Computed values

hydroxylated α-Al2O3(0001), with 5.1 terminal OH and 5.1 bridging OH per nm², Zr atom (in C9H17N2Zr; bonded to 2 N and 5 C, and to O of the surface) of the adsorbed product of the step O-H* + ZrCp(NMe2)3 → O-Zr(C5H5)(NMe2)2* + HNMe2, coverage 0.73 per nm²; HSE06 ΔSCF on r2SCAN+rVV10 geometries (remark: its lab check passed, but had no case like this; its calibration, in a metal, may not carry over; the product may have lower forms; less sure for a transition metal in a compound); BE(Zr 3d5/2) relative to E_vac of the surface prior to adsorption (single-line experimental calibration): 186.85 eV
amorphous indium gallium zinc oxide with an atomic ratio of In:Ga:Zn = 1:4:1, O atom (bonded to 3 In and 1 Ga at 1.91 to 2.41 Å), melt-quench model no. 4, without defects; r2SCAN with semicore states (remark: such values missed their lab check; a learned potential made the glass); C_Q(¹⁷O): -2.11 MHz
β-Si3N4(0001) with 6.0 NH2 and 6.0 NH per nm², band of the skeletal bend at C bonded to three C and N (mixed with the skeletal bend at Mo bonded to four N; rock of CH3 bonded to C; one mode per cell) at the reacting site after the step N-H* + Mo(NtBu)2(NMe2)2 → N-Mo(NtBu)2(NMe2)* + HNMe2, 1.5 nm² cell; r2SCAN+rVV10 (remark: not checked against measurements; the product may have lower forms); infrared band strength per cell for out-of-plane polarisation: 0.6 km/mol
hydrogenated amorphous silicon, with 10% H (modelled as H12Si108), reaction Si-H + CH3OH → Si-OCH3 + H2 of one molecule with one Si-H bond, at one 1.5 Å bond picked for a low transition state, with the attacked Si bonded to H at 1.50, Si at 2.32, Si at 2.36 and Si at 2.37 Å, and the leaving H to 1 Si; rev-vdW-DF2 on r2SCAN+rVV10 geometries (remark: barely checked against measurements; a learned potential made the glass; other bonds change too; probably about 0.2 eV too low, to judge by coupled cluster on molecules; includes the molecule's move from another atom, where it may react more easily); E_a (from the molecule's lowest state next to the bond): 1.46 eV
amorphous Ga-Zn oxide (Ga:Zn = 1:5), Zn atom (bonded to 4 O at 1.85 to 2.37 Å), defect-free, quenched sample 6; LAK on r2SCAN geometries (remark: such values missed their lab check; a learned potential made the glass); ⁶⁷Zn quadrupolar coupling constant C_Q: -40.4 MHz
TiN(111) slab capped by a complete O plane in place of the next N plane, with one O–H bond per three capping O atoms, C atom (in C12H35HfN4; bonded to 2 H, N and C; one of 4 alike) of reacted Hf(NEtMe)4 (turned into C12H35HfN4 (with H3 from the slab, on O)), at a coverage of 0.62/nm²; r2SCAN ΔSCF on r2SCAN+rVV10 geometries (remark: its lab check passed, but had no case like this; an idealized termination; other products may be lower; the hole is probably overscreened in this small cell); C 1s binding energy (referenced to the Fermi level, calibrated to one measured line): 287.33 eV
anatase TiO₂, Sc substituting for Ti, charge 0, spin 1/2, about C2v symmetry, nucleus: O with 2 Ti at 2.09 Å and 1 Sc at 2.24 Å, with the most spin; r2SCAN on HSE06 geometries (remark: a lower, rearranged state exists); ¹⁷O nuclear quadrupole coupling e²Qq/h: -13.3 MHz; Voronoi atomic spin population ρ: 0.819 electrons
hafnium nitride (HfN) in Fm3̄m, Cr diffusion via vacancies, on the Hf sublattice, in a pair with one Hf vacancy; PBEsol on r2SCAN geometries (remark: the same calculation in r2SCAN missed its lab check); activation energy for diffusion with a frozen-in vacancy concentration: 3.23 eV
intermetallic RhAl in Pm3̄m, interstitial P diffusion, highest TS for 3D diffusion, P coordination: 3 Al + 2 Rh, off-lattice host Al; DFT-r2SCAN; nearest P–Al separation: 2.08 Å; nearest P–Rh separation: 2.12 Å; d(P–V_Al) with the vacancy at the nearest ideal Al site: 1.37 Å; jump length λ of the phosphorus atom: 1.38 Å
aqueous SiF₃-NHBH₂ + F⁻ reaction (Si–N cleavage, SiBN cluster model), microsolvated by 3 extra waters, 1 mol/L etchant, associative route; ωB97M-V/SMD//B3LYP-D4 (remark: this method missed its lab check); ΔG of the reactant complex vs. separated reactants (25 °C): 21.8 kJ/mol; Gibbs free energy at 25 °C of adduct intermediate Int1 referenced to the infinitely separated reactants: -31.0 kJ/mol; Gibbs energy at 25 °C of the second transition state, where the silicon–oxygen bond forms, referenced to infinitely separated reactants: -11.8 kJ/mol; Gibbs energy ΔG of the 2nd intermediate (addition complex) relative to the infinitely separated reactants at 25 °C: -18.4 kJ/mol; Gibbs free energy at 25 °C of the 3rd activated complex (Si-N bond scission plus 3 hydrogen transfers) minus that of the isolated reactants: 45.3 kJ/mol; G_rel of the product complex (25 °C, reference: infinitely separated reactants): -74.1 kJ/mol
amorphous indium gallium zinc oxide with an atomic ratio of In:Ga:Zn = 2:3:1, O atom (bonded to 3 In and 1 Ga at 1.90 to 2.34 Å), melt-quench model no. 3, without defects; r2SCAN with semicore states (remark: such values missed their lab check; a learned potential made the glass); C_Q(¹⁷O): 2.56 MHz
V_Ge near the SiO₂/Si₀.₂₅Ge₀.₇₅(001) interface (Si₀.₂₅Ge₀.₇₅ strain-relaxed), depth in Si₀.₂₅Ge₀.₇₅ = 6.1 Å relative to interface 2, first-shell neighbours 3×Ge, 1×Si; TASK (remark: one site in one model; one charge is only metastable; the same calculation in HSE06 missed its lab check); Fermi level position above the Si₀.₂₅Ge₀.₇₅ VBM where the stable charge state changes between -3 and -4: 1.12 eV